Simulation summary

Crystal; Symmetry; Theory; Remark; Alloy formation enthalpy from the Fm-3m parent compounds Ba2NiWO6 and Sr2NiWO6 [meV atom⁻¹]
BaSrNiWO6; F-43m, cubic; r²SCAN; doubtful: the cell and its end members may not have kept one structure; 7.061